zero-bias junction of FE Hf0.5Zr0.5O2(001) (Pca2_1) with Ta-terminated TaN(111) on both sides, 8 cation planes thick, ordered alloy, rock-salt TaN strained to fit the film, abrupt single-domain model, polarization counted from cubic fluorite, with 1/2 O removed and 1/2 F added for each outermost cation at its top interface, polarized toward the top interface by TASK on r2SCAN+rVV10 geometries (remark: not checked against measurements; an electrode reconstructed; an electrode reconstructed in the reference capacitor) => shift of the top interface's electron barrier from the stoichiometric interface's -0.28 eV
TiN/Al0.67Sc0.33N/TiN stack in short circuit ((0001)-oriented wurtzite film, Ti-terminated (111) electrodes), 8 cation planes thick, ordered alloy with zigzag chains of the rarer cation, rock-salt TiN strained to fit the film, abrupt single-domain model, with Hf in place of all the outermost cations at its top interface, polarized toward the top interface by r2SCAN+rVV10 (remark: not checked against measurements; the electrode is strained by up to 5.6%) => shift of the top interface's electron barrier from the stoichiometric interface's -0.88 eV
zero-bias junction of FE Hf0.5Zr0.5O2(001) (Pca2_1) with O-terminated IrO2(100) on both sides, 8 cation planes thick, ordered alloy, rutile IrO2 strained to fit the film, abrupt single-domain model, polarization counted from cubic fluorite, with 1/2 O removed for each outermost cation at its top interface, polarized away from the top interface by TASK on r2SCAN+rVV10 geometries (remark: not checked against measurements; the reference film became distorted at an interface) => shift of the top interface's electron barrier from the stoichiometric interface's -1.33 eV
shorted metal-ferroelectric-metal structure of Pca2_1 Hf0.5Zr0.5O2(001) with W(110) as top and bottom electrodes, 8 cation planes thick, ordered alloy, bcc W strained to fit the film, abrupt single-domain model, polarization counted from cubic fluorite, with 1/2 O removed and 1/2 N added for each outermost cation at its top interface, polarized toward the top interface by RPBE on r2SCAN+rVV10 geometries (remark: not checked against measurements) => shift of the top interface's electron barrier from the stoichiometric interface's -0.70 eV